Formula; Symmetry; Case; Method; Remark; Maximum zone-center phonon frequency (no LO-TO splitting) [cm⁻¹]
Mg2Y2LuIn; P-3m1; +0.75% biaxial strain in the (0001) plane; HSE06; without LO-TO splitting; 241
PdAgNiSn2; P3m1; -; r2SCAN; without LO-TO splitting; 203
orthorhombic Y-Ni-Ag compound Y2NiAg; No. 38; -; PBEsol; without LO-TO splitting; 188
SrB2Se4; Cccm; -; PET-OMAD-S+D3(BJ) (machine-learned potential); without LO-TO splitting; 721
In3GaP2As2; Amm2; +2.25% shear strain between [100] and [010]; r2SCAN; "doubtful: the differences between the cells may be largely numerical noise or rounding; without LO-TO splitting"; 329
titanite-type CaGe2O5; No. 15; -; r2SCAN; without LO-TO splitting; 876
trigonal ordered Zn0.5Hg0.5Se; No. 156; -; SevenNet-l3i5+D3(BJ) (machine-learned potential); without LO-TO splitting; 208
monoclinic K2ScInO4 (potassium scandium indium oxide); No. 10; with the lattice vectors of K2TlInO4; PBEsol; without LO-TO splitting; 473
KAuS; Cmcm; -; PBEsol; without LO-TO splitting; 330
cubic W-V-Mo compound W2VMo; No. 225; -; r2SCAN; without LO-TO splitting; 294
monoclinic Cu2SiS3; -; -1.5% (001) biaxial strain; r2SCAN; without LO-TO splitting; 566
tetragonal Pt-Mg-Ga compound Pt2MgGa; No. 123; -; PET-OMAD-S (machine-learned potential); without LO-TO splitting; 286
Sc5C3N; P63mc; +4.5% shear strain between [0001] and [1-100]; SOGGA; "doubtful: differences from other cells or methods may come from unequal k-meshes, smearings or other settings; without LO-TO splitting"; 637
tetragonal LuScV2O8 (lutetium scandium vanadium oxide); No. 82; -; PET-OMat-S (machine-learned potential); without LO-TO splitting; 797
orthorhombic RbKPdBr4 (rubidium potassium palladium bromide); No. 47; -; PBEsol; without LO-TO splitting; 257
MoRhAl; I4mm; -; HSE06; without LO-TO splitting; 381
orthorhombic Na4PdPtH4 (sodium palladium platinum hydride); No. 65; -; PET-MAD-S 1.6 (machine-learned potential); without LO-TO splitting; 2013
Sr3CaBr8; I4/mmm; -; HSE12s; without LO-TO splitting; 153
Ta2NbMo3C3; P3m1; -; PET-OMat-S (machine-learned potential); without LO-TO splitting; 634
tetragonal Hg3SnSeTe3; No. 123; -; r2SCAN; without LO-TO splitting; 139
monoclinic CuBi2ReO6 (copper bismuth rhenium oxide); No. 12; -; PBEsol; without LO-TO splitting; 755
cubic Nb-Ti-Mn compound NbTiMn4; No. 216; -; r2SCAN; "doubtful; without LO-TO splitting"; 384
hexagonal BaZnGe (barium zinc germanide); No. 194; +1.6% (0001) biaxial strain; MACE-MPA-0 (machine-learned potential); without LO-TO splitting; 147
tetragonal lanthanum disilicide (LaSi2); No. 141; with the lattice vectors of YSi2; PBEsol; without LO-TO splitting; 469
orthorhombic Ti3Ge2Si4; No. 21; -; SevenNet-l3i5 (machine-learned potential); without LO-TO splitting; 376
tetragonal Ta-Ga compound Ta3Ga2; No. 127; -; PBEsol; without LO-TO splitting; 312
GeSi10C; P3m1; -1% biaxial strain in the (0001) plane; PBEsol; without LO-TO splitting; 719
trigonal In3Al3P5Sb; No. 156; -; PET-MAD-S 1.6 (machine-learned potential); without LO-TO splitting; 447
orthorhombic ordered TiSi0.5Ge0.5; No. 65; -; PBEsol; without LO-TO splitting; 364
monoclinic Se2O; No. 5; -; HSE06+D3; without LO-TO splitting; 535
tetragonal Ca4AlAs (calcium aluminum arsenide); No. 123; -; BEEF-vdW; without LO-TO splitting; 228
triclinic KAgCdSeS; No. 2; -; PBEsol; without LO-TO splitting; 344